DFT results

monoclinic FeIr4 in C2/m
functional: DFT-PBEsol
magnetic moment per atom: 0.00 Bohr magnetons per atom

trigonal ScCsSe2O8 in P-3m1
functional: DFT (r2SCAN)
enthalpy of formation: -1.67 eV/atom

cubic HfO2
functional: MACE-MPA-0 (machine-learned potential)
enthalpy of formation: -3.66 eV/atom
experiment: HfO2 (phase not stated): formation enthalpy -271 kcal/mol (298 K)

hexagonal RhCo3 in P-6m2, [0001] axis strained uniaxially by +0.5%
functional: CHGNet 0.3.0 (machine-learned potential)
V/N: 12.0 Å³/atom

triclinic C10H12P2O4 in P-1
functional: DSH
calculated E_gap: 6.40 eV

monoclinic HI3 in P2_1/m
functional: MVS
strong-absorption edge at α = 10 × 10⁴ cm⁻¹: 2.182 eV
R(589 nm): 21.87 %
refractive index at a wavelength of 589 nm: 2.701
imaginary refractive index (589 nm): 0.360
refractive index at a wavelength of 193 nm: 1.860
imaginary refractive index (193 nm): 0.514

tetragonal GaAlAs2 in P-4m2
functional: HSE03
calculated direct band gap: 1.825 eV

L12 CrPd3
functional: PBEsol+DMFT
largest screened d-shell local moment in the paramagnetic phase: 4.166 μB
max. d-shell μ_inst: 4.282 μB